{"compound": "Cl on O's site in amorphous Ga-Zn oxide (Ga:Zn = 1:5)", "system": "Fermi level at the conduction band minimum, against ½Cl2 and ½O2", "method": "r2SCAN", "remark": "a learned potential made the glass; not checked against measurements; some of its traps are shallow in r2SCAN, and may ionise in a larger cell", "std. dev. of formation energy over sites, q = -1 [eV]": 0.58}
{"compound": "GaSb", "space_group": "F-43m", "system": "antiphase boundary on (110), with 2×10²⁰ free electrons per cm³", "method": "r2SCAN", "expansion normal to the fault plane [Å]": 0.025}
{"compound": "AsH2(tBu) adsorbed on bare Cu(111)", "system": "1.14 intact molecules per nm²", "method": "vdW-DF2", "remark": "the same calculation in r2SCAN+rVV10 missed its lab check", "electronic adsorption energy ΔE_ads, exothermic negative [eV]": -0.59}
{"compound": "a-SiO₂ with an OH site density of 4.1 sites/nm²", "system": "reaction Mo(cht)(CO)3 → Mo(cht)(CO)2* + CO (Mo(cht)(CO)3 = tricarbonyl(cycloheptatriene)molybdenum) at a full inhibitor layer of trimethoxy(propyl)silane (bound by Si(nPr)(OMe)3 + H* → SiC5H13O2* + CH4O; 2.8 per nm²), lateral cell area 1.45 nm², under 10 Pa of gas", "method": "transition-state theory on optB88-vdW//r²SCAN+rVV10", "remark": "not checked against measurements; a structure isn't fully relaxed; from a constrained structure, not a true saddle; one patch of a glass that a learned potential made; the final products' energy is unknown; the slab has a lower form; with estimated vibrations", "common logarithm of the net per-site reaction rate in s⁻¹ at 150 °C, competition from other reactions ignored": -50.5, "common logarithm of the net per-site reaction rate in s⁻¹ at 250 °C, competition from other reactions ignored": -41.1, "common logarithm of the net per-site reaction rate in s⁻¹ at 350 °C, competition from other reactions ignored": -34.7}
{"compound": "GaN (P63mc) with Mg on 2.78% of the Ga sites (1.2×10²¹ cm⁻³)", "system": "periodic array of neutral dopants, at the undoped r2SCAN lattice, no spin-orbit coupling", "method": "r2SCAN", "remark": "the same calculation in HSE06 missed its lab check", "calculated bandgap shift upon doping, measured between the host-like band edges [eV]": 0.034}
{"compound": "HfF₄/α-MoO₃(010) adsorption system, bare surface", "system": "0.77 intact molecules per nm²", "method": "r²SCAN+rVV10", "shortest Hf_ads–O_surf bond distance [Å]": 2.47, "largest adsorption-induced change in Hf-F bond length [Å]": 0.045}
{"compound": "free-standing HfO₂ slab (parent phase: polar orthorhombic Pca21, orientation: (101), cation layers: 8)", "system": "polar direction c, 36 Å² surface cell with 1 F⁻ attached to the positive face and 1 O exchanged for F on the negative face", "method": "r²SCAN+rVV10", "remark": "not checked against measurements", "relative change in interlayer spacing from the bulk value for cation layers 7 and 8 (layer 1 at the positive face of the polarisation) [%]": -9.5}
{"compound": "gas-phase reaction Si(CH3)3(OCH3) + SiH3NHSiH3 → Si(CH3)3(N(SiH3)2) + CH3OH", "system": "second reactant: a molecular model of an imide bridge; surface modeled: silicon nitride", "method": "PBE0-D3(BJ)//ωB97X-D3(BJ)", "remark": "not checked against measurements", "enthalpy of the singlet transition state relative to the separated reactants at 298 K [kJ mol⁻¹]": 145.1}
{"compound": "gaseous ZnMe(vinyl)", "system": "name: methyl(vinyl)zinc", "method": "binary-encounter-Bethe (BEB) theory on Hartree-Fock orbitals with an ωB97M-V threshold", "remark": "not checked against measurements", "total electron-impact ionization cross section at 10 eV [Å²]": 0.0730, "total electron-impact ionization cross section at 12 eV [Å²]": 0.682, "total electron-impact ionization cross section at 15 eV [Å²]": 1.86, "total electron-impact ionization cross section at 20 eV [Å²]": 4.16, "total electron-impact ionization cross section at 30 eV [Å²]": 7.42, "total electron-impact ionization cross section at 50 eV [Å²]": 10.1}
{"compound": "a-Ta₂O₅ with an OH site density of 4.7 sites/nm²", "system": "reaction [C4H9O3P]H* + HfCl4 → [C4H9O3P]HfCl3* + HCl at a full inhibitor layer of butylphosphonic acid (bound by BuPO3H2 + OH* → PC4H10O3* + H2O; 4.7 per nm²), lateral cell area 1.27 nm², under 10 Pa of gas", "method": "transition-state theory on rev-vdW-DF2//r²SCAN+rVV10", "remark": "not checked against measurements; one patch of a glass that a learned potential made; the slab has a lower form; with estimated vibrations", "Arrhenius activation energy at 250 °C, relative to the adsorbed state [eV]": 1.03, "log10 of the forward rate constant from the adsorbed state (s⁻¹) at 250 °C": 1.5, "log10 of the probability of reaction per gas-surface collision at 250 °C": -11.9}
{"compound": "F-substituted monolayer MoS₂ with 11.5 S atoms per nm² replaced", "system": "reaction S(surface) + 1/2 F2(g) → F(surface) + 1/2 S2(g), surface area of 1.40 nm² per cell", "method": "RPBE//r²SCAN+rVV10", "remark": "not checked against measurements", "ΔE_r averaged over coverage from 0 to this value [eV]": -0.57}
{"compound": "solid Si5H8Cl4 (SMILES Cl[SiH2][Si]([SiH2]Cl)([SiH2]Cl)[SiH2]Cl)", "system": "molecular crystal, space group I-4, 1 formula unit per primitive cell", "method": "rev-vdW-DF2", "mean Si-Cl bond length [Å]": 2.102, "mean Si-Si bond length [Å]": 2.357, "closest intermolecular Cl···Si contact [Å]": 3.43, "closest approach of silicon atoms in different molecules [Å]": 4.06, "closest intermolecular Si···H contact [Å]": 3.32}
{"compound": "gaseous CuBr2", "system": "name: copper dibromide", "method": "ωB97M-V without VV10//ωB97X-D3(BJ)", "remark": "not checked against measurements", "isotropic static electronic polarizability [Å^3]": 15.4}
{"compound": "gaseous Sr(OH)", "system": "name: hydroxostrontium", "method": "ωB97M-V//ωB97X-D3(BJ)", "weight of Sr-centered 5s orbitals in the relaxed anion's excess-electron orbital [%]": 86, "proportion of the additional electron's orbital in the relaxed negative ion not described by the free atoms' occupied shells [%]": 13, "RMS radius of the excess-electron orbital in the relaxed anion [Å]": 3.2}
{"compound": "gas-phase reaction ReBr → Re + Br", "method": "a collision-limit estimate on PBE0-D3(BJ)", "remark": "not checked against measurements; a ground state's spin is unsure", "log10 of the upper-bound first-order rate constant (s⁻¹) in the high-pressure limit at 200 °C": -13.8, "log10 of the upper-bound first-order rate constant (s⁻¹) in the high-pressure limit at 300 °C": -8.9, "log10 of the upper-bound first-order rate constant (s⁻¹) in the high-pressure limit at 400 °C": -5.4}
{"compound": "the reaction SiBr3N(CH3)2* → SiBr2N(CH3)2* + Br* on Si-terminated TaSi2(10-12)", "method": "harmonic transition-state theory on optB88-vdW//rev-vdW-DF2", "remark": "the same calculation in rev-vdW-DF2 missed its lab check on barriers", "log10(k_f/s⁻¹) at 200 °C": 7.4, "log10(k_f/s⁻¹) at 300 °C": 8.3, "log10(k_f/s⁻¹) at 400 °C": 8.8, "log10 k_b (s⁻¹ per site, unit coverages) at 300 °C": -3.8, "log10 of the reactive sticking coefficient at 300 °C": -2.6}
{"compound": "initially adsorbate-free β-Ga₂O₃(010) surface in a rearranged configuration, at an adsorbed HF loading of 15.3/nm²", "system": "surface area of 1.37 nm² per cell", "method": "r²SCAN+rVV10", "remark": "a rebuilt layer, which a real surface needn't reach", "E_VBM − E_vac for the upper half of the slab [eV]": -8.08, "conduction band minimum of the slab's upper half relative to vacuum [eV]": -3.54}
{"compound": "a 6-atom W cluster on bare TiN(111), ending in Ti", "system": "lowest heaped or upright form", "method": "PBEsol", "remark": "the slab's magnetism may be an artefact", "minimum W–W distance within the cluster [Å]": 2.40, "closest contact with a surface Ti atom [Å]": 2.55, "Bader charge transfer from the cluster to the support (positive when the cluster loses electrons) [e]": -2.74, "total Hirshfeld spin moment of the cluster [Bohr magnetons]": 0.0, "adhesion energy relative to the free cluster frozen in its supported geometry (positive = bound) [eV]": 18.66}
{"compound": "Al/Sc-terminated Al₃Sc(111) with adsorbed AlH(CH₃)₂", "method": "RPBE//rev-vdW-DF2", "remark": "the same calculation in rev-vdW-DF2 missed its lab check on binding energies; some starts fell apart, so it may be short-lived", "adsorption free energy in the harmonic approximation at 200 °C and 10 Pa [eV]": 0.43, "adsorption free energy in the harmonic approximation at 300 °C and 10 Pa [eV]": 0.69, "adsorption free energy in the harmonic approximation at 400 °C and 10 Pa [eV]": 0.96}
{"compound": "hexagonal BN", "system": "nearest-neighbor V_B–Hᵢ pair, at the measured lattice, charge 0, spin 1, about C2v symmetry, nucleus: N with 2 B at 1.40 Å, with the most spin, mean of 2 alike", "method": "PBEsol on HSE06 geometries", "¹⁴N isotropic hyperfine coupling constant [MHz]": 23.9, "¹⁴N anisotropic hyperfine constant b (A∥ = a + 2b) [MHz]": 18.2, "¹⁴N nuclear quadrupole coupling constant [MHz]": 3.97, "site spin magnetisation (Voronoi-cell integration) [electrons]": 0.711}
{"compound": "dissociation of adsorbed MoCl₅ into adsorbed MoCl₄ and Cl on B-precovered Mo(110) (23.2 B atoms per nm²)", "system": "in-plane cell area 1.12 nm²", "method": "rev-vdW-DF2", "remark": "the saddle is mainly another motion than the bond's breaking; further bonds break past the saddle", "Mo-Cl separation at the saddle point for the dissociating bond [Å]": 2.28, "modulus of the imaginary harmonic frequency of the transition structure on a rigid slab [1/cm]": 36, "net Bader charge of the adsorbate at the transition state [e]": -0.45, "ZPE(TS) − ZPE(reactant state) [eV]": -0.01}
{"compound": "clean (001)-oriented C54 TiSi₂ surface", "system": "surface Ti atom (bonded to 9 Si, and to N of the adsorbate; 2.1 Å below the adsorbate-free surface's top heavy atom) beside reacted NF3 (split into N (on Si and Ti), F (on Si) and 2 × F (on Ti)), adsorbed at an areal density of 0.64/nm²", "method": "r²SCAN ΔSCF on r²SCAN+rVV10 geometries", "remark": "its lab check passed, but had no case like this; the thin slab distorts; the surface is metastable, as it has a lower form; other products may be lower", "Ti 2p3/2 binding energy shift relative to the substrate peak [eV]": 0.30, "initial-state Ti 2p3/2 chemical shift referenced to the substrate signal [eV]": 0.47, "final-state term of ΔE_B(Ti 2p3/2) relative to the substrate peak [eV]": -0.17}
{"compound": "Al substituting for Sc at the coincidence interface of Al3Sc(111) with O-terminated α-quartz SiO2(0001)", "system": "one antisite atom per 0.87 nm², matched at 3:4 surface cells, rotated by 30°, SiO2 strained by 1.7% and 1.7%", "method": "r2SCAN", "remark": "this method missed its lab check; an idealized interface, with no sites tried inside the SiO2; the partner has distorted; a lower structure may exist; the conductor would break within itself first; the fracture surfaces are metastable; the bare oxygen-rich face may have a lower form", "Rice–Wang ΔW per antisite atom segregated to the Al₃Sc fracture surface (negative if embrittling) [eV]": -0.54, "change in the ideal work of separation per unit area, antisite on the Al₃Sc fracture surface [J/m2]": -0.10}
{"compound": "ZnInGaO₄", "space_group": "#160", "system": "Mg_In defect, ordered approximant, net defect charge -1 e, 1×10²⁶ defects/m³, e-ph scattering omitted", "method": "HSE06 (partly with r²SCAN force constants) + T-matrix and Boltzmann transport", "remark": "the same calculation in r2SCAN missed its lab check on dopants that give free carriers; the defect's scattering is probably a little low; the real, disordered material conducts heat much less well", "average phonon-defect relaxation rate 1/τ at 0.5 THz, force-constant change only [ns⁻¹]": 0.0057, "average phonon-defect relaxation rate 1/τ at 1 THz, force-constant change only [ns⁻¹]": 0.086, "average phonon-defect relaxation rate 1/τ at 1.5 THz, force-constant change only [ns⁻¹]": 0.38, "average phonon-defect relaxation rate 1/τ at 2 THz, force-constant change only [ns⁻¹]": 1.1, "average phonon-defect relaxation rate 1/τ at 3 THz, force-constant change only [ns⁻¹]": 24, "average phonon-defect relaxation rate 1/τ at 4 THz, force-constant change only [ns⁻¹]": 32}
{"compound": "wurtzite AlN", "system": "V_N defect, net spin moment: 1 μB for charge 0, 0 μB for charge -1", "method": "DD-r²SCAN", "remark": "the spin is unsure; a lower electronic state was found; such values missed their lab check", "ΔE_rel at q = 0, initial geometry q = -1 [eV]": 0.88, "Huang-Rhys parameter for charge state 0, from the relaxed geometry of charge state -1": 15, "effective phonon frequency ħΩ for charge state 0 in the 0/-1 configuration coordinate diagram [meV]": 50, "ΔE_rel at q = -1, initial geometry q = 0 [eV]": 0.86, "Huang-Rhys parameter for charge state -1, from the relaxed geometry of charge state 0": 15, "effective phonon frequency ħΩ for charge state -1 in the 0/-1 configuration coordinate diagram [meV]": 52}
{"compound": "an isolated pair of neutral Y and Te atoms", "system": "lowest electronic state found, classical scattering by the repulsive part of the potential, Y striking Te at rest, by laboratory energy", "method": "scalar-relativistic r²SCAN", "remark": "not checked against measurements", "−(1/N)(dE/dx)_n at E = 170 eV [eV Å²]": 466, "−(1/N)(dE/dx)_n at E = 509 eV [eV Å²]": 856, "−(1/N)(dE/dx)_n at E = 1697 eV [eV Å²]": 1550, "−(1/N)(dE/dx)_n at E = 5090 eV [eV Å²]": 2470}
{"compound": "LaF₃ (0001) surface", "system": "reaction La* + 3 F* + Sn(acac)2(g) → La vacancy + LaF2(acac)(g) + SnF(acac)(g) at a top La atom (originally bonded to 9 F), surface area of 1.33 nm² per cell", "method": "rev-vdW-DF2//r²SCAN+rVV10", "remark": "r2SCAN+rVV10 missed its lab check on which materials etch", "overall reaction energy per atom removed [eV]": 4.71}
{"compound": "gas-phase dissociative ionization e⁻ + Ir(iPr-amd) → Ir + iPr-amd⁺ (rearranged) + 2 e⁻", "system": "iPr-amd: N,N'-diisopropylacetamidinato", "method": "PBE0-D3(BJ)//ωB97X-D3(BJ)", "remark": "not checked against measurements; includes a large, rough spin-orbit shift", "0 K thermochemical threshold energy [eV]": 8.66}
{"compound": "dissociative electron capture by gaseous CF₃O to give CF₃⁻ and atomic oxygen", "system": "parent molecule: trifluoromethoxy radical", "method": "CCSD(T)//ωB97X-D3(BJ)", "remark": "not checked against measurements", "0 K thermochemical threshold energy [eV]": 2.38}
{"compound": "Si2N2O", "space_group": "Cmc21", "system": "C on N's site next to interstitial H, charge -1, spin 1/2, about C1 symmetry, nucleus: Si with 1 O at 1.64 Å, 2 N at 1.73 to 1.74 Å and 1 C at 1.77 Å, 2.21 Å from the atom with the most spin", "method": "HSE06", "remark": "this charge is never the stable one; the isotropic part lacks core polarization", "Fermi-contact hyperfine coupling a for silicon-29 [MHz]": -8.76, "anisotropic part b of the silicon-29 hyperfine interaction (where A∥ = a + 2b) [MHz]": -2.24}
{"compound": "Ga-doped wurtzite ZnO with Ga on 8.33% of cation sites and charge-compensating vacancies on 4.17% of cation sites", "system": "fully relaxed, single Zn₄₂Ga₄O₄₈ SQS, single domain", "method": "HSE06", "remark": "not checked against measurements", "C11 [GPa]": 195, "C12 [GPa]": 107, "C13 [GPa]": 91, "C33 [GPa]": 195, "C44 [GPa]": 42}
{"compound": "dissociation of an isolated MoCl₂ molecule into MoCl and Cl⁻ upon capture of a free electron", "method": "ωB97M-V//ωB97X-D3(BJ)", "remark": "not checked against measurements", "0 K thermochemical threshold energy [eV]": 0.35}